{"formula": "Cs2In3Cl5 (cesium indium chloride)", "sg": "#12", "xc": "r²SCAN+rVV10", "dNN(In–Cl) [Å]": 2.83, "dNN(Cs–Cl) [Å]": 3.40}
{"formula": "VMoB (vanadium molybdenum boride)", "sg": "#62", "xc": "r2SCAN", "D(EF) [per eV per atom]": 0.33}